DFT results

Calculations on a neutral Hg antisite on the Te site in Hg2CdSeTe2 (I-4m2) (supercell size: 30 atoms) with DFT-r2SCAN yield a mean outward shift of the defect site's first shell of neighbours of -0.013 Å and a largest shift of a host atom of 0.919 Å. With DFT-HSE06, we obtain for the (100) niobyl arsenate surface (P4/n) (t_film = 6.6 Å) a calculated band gap of 4.50 eV. With DFT-HSE06, we obtain for a neutral native O interstitial in SnHfO4 (Cmmm) (supercell size: 48 atoms) a calculated widest gap near the Fermi level of 4.316 eV and a calculated gap between filled and empty levels of 4.316 eV. With WC, we obtain for a substitutional Ga impurity at the Bi site in bismuth orthotantalate (Pnc2) (sublattice concentration 1/4) (remark: doubtful: it includes the strain energy of another functional's geometry) a substitution energy of -0.46 eV.